First-principles data

When an In atom (bonded to 6 O at 2.10 to 2.33 Å) in a-InGaZnO (In:Ga:Zn = 3:1:1) (quenched structure 8, no defects) is calculated with r2SCAN with semicore states (remark: such values missed their lab check, which had only other elements; a learned potential made the glass; the sign means little, as η is near 1), the C_Q (e²qQ/h) of ¹¹⁵In is 254 MHz.
We ran LAK on r2SCAN geometries on an In atom (bonded to 5 O; to 6 O without the defect; 3.93 Å from the defect) at an O vacancy (charge +2; the missing O was bonded to 4 In; nearest metals In at 2.1 Å, In at 2.3 Å, In at 2.6 Å, In at 2.7 Å and In at 3.3 Å) in In$_2$O$_3$ (amorphous) (remark: such values missed their lab check, which had only other elements; a learned potential made the glass) and found that its C_Q (e²qQ/h) of ¹¹⁵In is 245 MHz.